Q: What does DD-r2SCAN give for substitutional Nb in Si (silicon) (N↑ − N↓ equivalent to 1 μB at q = 0 and 2 μB at q = -1) (remark: such barriers missed their lab check, and real ones can be far lower)?
A: The ΔE_b for electron capture, q = 0 (classical, from potential energy curves along the configuration coordinate) is 2.20 eV, the electron capture barrier from Marcus theory (initial charge state 0) is 2.25 eV and the Marcus barrier for hole capture in charge state -1 is 2.37 eV.

Q: What does HSE06 give for Cr incorporated on the Ga sublattice in monoclinic gallium oxide (Ga site with 4 O ligands, mean bond length 1.84 Å, net spin moment 1 μB when the charge is +2 and 2 μB when it is +1, metastable geometry at charge +1) (remark: such barriers missed their lab check, and real ones can be far lower)?
A: The ΔE_b for electron capture, q = +2 (classical, from potential energy curves along the configuration coordinate) is 0.73 eV and the electron capture barrier from Marcus theory (initial charge state +2) is 0.83 eV.

Q: What does HISS give for Rh incorporated on the Si sublattice in zinc-blende Si0.5Ge0.5 in F-43m, no. 216 (atomically ordered alloy, net magnetization 1 μB/cell (q = 0), 0 μB/cell (q = -1)) (remark: the same atoms are lower as another defect; from an extrapolated curve; such barriers missed their lab check, and real ones can be far lower)?
A: The ΔE_b for electron capture, q = 0 (classical, from potential energy curves along the configuration coordinate) is 0.07 eV and the classical h⁺ capture barrier (CCD curve crossing, q_initial = -1) is 1.02 eV.

Q: What does HSE06 give for Sb incorporated on the Si sublattice in α-quartz silica (N↑ − N↓ equivalent to 0 μB at q = +1 and 1 μB at q = 0) (remark: one vibration describes it poorly; such barriers missed their lab check, and real ones can be far lower)?
A: The classical h⁺ capture barrier (CCD curve crossing, q_initial = 0) is 0.56 eV and the Marcus barrier for hole capture in charge state 0 is 0.43 eV.

Q: What does r²SCAN give for Nb on Ga's site in wurtzite GaN in P63mc (net spin 0 μB at charge +2 and 1 μB at charge +1) (remark: such barriers missed their lab check, and real ones can be far lower)?
A: The ΔE_b for electron capture, q = +2 (classical, from potential energy curves along the configuration coordinate) is 0.01 eV, the electron capture barrier from Marcus theory (initial charge state +2) is 0.01 eV, the classical h⁺ capture barrier (CCD curve crossing, q_initial = +1) is 0.71 eV and the Marcus barrier for hole capture in charge state +1 is 0.73 eV.

Task: estimate the DD-r2SCAN result for Al incorporated on the Zr sublattice in monoclinic zirconia in P2_1/c, no. 14 (N↑ − N↓ equivalent to 1 μB at q = 0 and 0 μB at q = -1) (remark: the same atoms are lower as another defect; the host also self-traps holes; from an extrapolated curve; such barriers missed their lab check, and real ones can be far lower).
Answer: classical h⁺ capture barrier (CCD curve crossing, q_initial = -1) 0.00 eV and Marcus barrier for hole capture in charge state -1 0.00 eV

Q: What does r²SCAN give for N incorporated on the O sublattice in InGaZnO4 (IGZO) in P2/m, no. 10 (cation-ordered structure, O site coordinated by 3 In + 1 Zn, average distance 2.12 Å, total magnetic moment 1 μB for q = +4 and 2 μB for q = +3, metastable configuration for q = +3) (remark: it has rearranged away from the named sites; one charge is never the lowest (negative U); an unsure charge correction; from an extrapolated curve; such barriers missed their lab check, and real ones can be far lower)?
A: The ΔE_b for electron capture, q = +4 (classical, from potential energy curves along the configuration coordinate) is 0.03 eV, the electron capture barrier from Marcus theory (initial charge state +4) is 0.05 eV and the Marcus barrier for hole capture in charge state +3 is 0.13 eV.

Q: What does HISS give for Cu incorporated on the Hf sublattice in m-hafnium oxide (N↑ − N↓ equivalent to 2 μB at q = +1 and 1 μB at q = 0) (remark: the same atoms are lower as another defect; the spin is unsure; the host also self-traps holes; such barriers missed their lab check, and real ones can be far lower)?
A: The classical h⁺ capture barrier (CCD curve crossing, q_initial = 0) is 0.02 eV and the Marcus barrier for hole capture in charge state 0 is 0.02 eV.

Q: What does HISS give for a vacancy of Ga in zinc-blende GaAs in F-43m (net spin 2 μB at charge -1 and 1 μB at charge -2) (remark: from an extrapolated curve; such barriers missed their lab check, and real ones can be far lower)?
A: The ΔE_b for electron capture, q = -1 (classical, from potential energy curves along the configuration coordinate) is 0.47 eV.

Q: What does HSE06 give for Si on the N site in beta-silicon nitride (N site with 3 Si ligands, mean bond length 1.73 Å, net spin moment 1 μB when the charge is 0 and 0 μB when it is -1, metastable geometry at charge -1) (remark: one charge is never the lowest (negative U); such barriers missed their lab check, and real ones can be far lower)?
A: The ΔE_b for electron capture, q = 0 (classical, from potential energy curves along the configuration coordinate) is 0.28 eV and the electron capture barrier from Marcus theory (initial charge state 0) is 0.28 eV.

Q: What does r²SCAN give for interstitial Fe in 4H-SiC in P63mc (net spin 1 μB at charge -1 and 0 μB at charge -2) (remark: such barriers missed their lab check, and real ones can be far lower)?
A: The ΔE_b for electron capture, q = -1 (classical, from potential energy curves along the configuration coordinate) is 0.00 eV and the electron capture barrier from Marcus theory (initial charge state -1) is 0.00 eV.

Q: What does HSE06 give for a La vacancy in hexagonal lanthanum oxide in P-3m1, no. 164 (N↑ − N↓ equivalent to 1 μB at q = -2 and 0 μB at q = -3) (remark: one charge is never the lowest (negative U); the host also self-traps holes; from an extrapolated curve; such barriers missed their lab check, and real ones can be far lower)?
A: The classical h⁺ capture barrier (CCD curve crossing, q_initial = -3) is 0.01 eV and the Marcus barrier for hole capture in charge state -3 is 0.03 eV.

Task: estimate the HSE06 result for a N interstitial in ZnO (zinc oxide) (N↑ − N↓ equivalent to 2 μB at q = +1 and 1 μB at q = 0) (remark: such barriers missed their lab check, and real ones can be far lower).
Answer: ΔE_b for electron capture, q = +1 (classical, from potential energy curves along the configuration coordinate) 0.09 eV and classical h⁺ capture barrier (CCD curve crossing, q_initial = 0) 0.25 eV

Q: What does DD-r2SCAN give for Cd incorporated on the Al sublattice in AlN (aluminum nitride) (N↑ − N↓ equivalent to 2 μB at q = +1 and 1 μB at q = 0) (remark: from an extrapolated curve; such barriers missed their lab check, and real ones can be far lower)?
A: The classical h⁺ capture barrier (CCD curve crossing, q_initial = 0) is 0.04 eV.

Task: estimate the HSE06 result for Hg on Ge's site in diamond-cubic Ge in Fd-3m (net spin 1 μB at charge -1 and 0 μB at charge -2) (remark: the carrier changes its orbital on the way; from an extrapolated curve; such barriers missed their lab check, and real ones can be far lower).
Answer: classical h⁺ capture barrier (CCD curve crossing, q_initial = -2) 0.51 eV

Q: What does DD-r2SCAN give for P incorporated on the O sublattice in MgO (magnesium oxide) (N↑ − N↓ equivalent to 0 μB at q = +3 and 1 μB at q = +2) (remark: it has rearranged away from the named sites; a lower electronic state was found; one charge is never the lowest (negative U); the carrier changes its orbital on the way; one vibration describes it poorly; from an extrapolated curve; such barriers missed their lab check, and real ones can be far lower)?
A: The ΔE_b for electron capture, q = +3 (classical, from potential energy curves along the configuration coordinate) is 0.83 eV.